Simulation summary

Q: What does optB88-vdW//rev-vdW-DF2 give for the reaction Ti(N(CH3)2)2Cl2* → Ti(N(CH3)2)Cl2* + N(CH3)2* on Si-terminated C54-TiSi2(111) precovered with 8.8 Cl per nm² (in-plane cell area 1.36 nm²) (remark: the same calculation in rev-vdW-DF2 missed its lab check on clean surfaces' barriers; the surface itself rearranges; the layer rearranges into a lower form than its reference; counts from the reactant's rearranged layer; the top may be too high, as its layer is in a higher form than the reactant's; the search may have missed a lower arrangement of the layer; may include a further rebuilding of the surface; DFT didn't follow the whole path)?
A: The activation barrier from the adsorbed reactant is 3.89 eV.

Q: What does rev-vdW-DF2 give for the reaction AlH2(N(CH3)3)* → AlH2* + N(CH3)3* on Al/Ru-terminated RuAl(110) (remark: this method missed its lab check)?
A: The activation barrier from the adsorbed reactant is 1.64 eV.

Q: What does optB88-vdW//rev-vdW-DF2 give for Ru(CH2CHCHCH2)(CO)3(ads) → Ru(CH2CHCHCH)(CO)3(ads) + H(ads) on Ru(0001) at an O precoverage of 10.1 nm⁻² (in-plane cell area 1.59 nm²) (remark: the same calculation in rev-vdW-DF2 missed its lab check on clean surfaces' barriers; a ligand is bound by another atom than usual)?
A: The activation barrier from the adsorbed reactant is 1.13 eV.

Task: estimate the r2SCAN+rVV10//rev-vdW-DF2 result for the aluminum–Br bond-breaking step Al(CH3CH(CH2)CH3)Br* → Al(CH3CH(CH2)CH3)* + Br* on the Al-terminated D023 ZrAl3(110) slab (remark: the same calculation in rev-vdW-DF2 missed its lab check).
Answer: activation barrier from the adsorbed reactant 0.11 eV

Q: What does r2SCAN+rVV10//rev-vdW-DF2 give for the surface reaction BH3* → BH2* + H* over Rh(211) in the presence of 1.7 adsorbed acac groups per nm² (1.78 nm² cell, acac: acetylacetonate) (remark: the same calculation in rev-vdW-DF2 missed its lab check on clean surfaces' barriers; the slab's lower magnetic state isn't used)?
A: The activation barrier from the adsorbed reactant is 0.05 eV.

Q: What does r2SCAN+rVV10//rev-vdW-DF2 give for the reaction MoOCl3* → MoCl3* + O* on Mo(110) precovered with 14.3 Zn per nm² (1.12 nm² cell) (remark: the same calculation in rev-vdW-DF2 missed its lab check on clean surfaces' barriers)?
A: The activation barrier from the adsorbed reactant is 1.82 eV, the energy of the transition state relative to the gas-phase reactant is -0.51 eV and the energy of the transition state less that on the clean surface, both relative to the gas is 4.69 eV.

Q: What does optB88-vdW//rev-vdW-DF2 give for Ir(acac)3* → Ir(acac)2* + acac* on Zn-precovered Ir(111) (15.5 Zn/nm²) (1.61 nm² cell, acac: acetylacetonate) (remark: the same calculation in rev-vdW-DF2 missed its lab check on clean surfaces' barriers)?
A: The activation barrier from the adsorbed reactant is 1.91 eV and the energy of the transition state relative to the gas-phase reactant is 1.20 eV.

Task: estimate the RPBE//rev-vdW-DF2 result for the reaction Al(CH2CHCH2)I* → Al(CH2CHCH2)* + I* on Al-terminated Ni2Al3(10-11).
Answer: activation barrier from the adsorbed reactant 0.14 eV

Q: What does r2SCAN+rVV10//rev-vdW-DF2 give for CH3C(CH2)NC(CH2)NC(CH3)CH3* → CH3C(CH2)NC(CH2)NC(CH2)CH3* + H* on Al/Cu-terminated η2-CuAl(001) (axes b < c < a) (remark: the same calculation in rev-vdW-DF2 missed its lab check)?
A: The activation barrier from the adsorbed reactant is 1.14 eV.

Q: What does RPBE//rev-vdW-DF2 give for *CH3C(CH3)NCH → *CH3C(CH3)N + *CH on the Al-terminated (100) facet of NiAl (remark: a structure isn't fully relaxed)?
A: The activation barrier from the adsorbed reactant is 1.00 eV.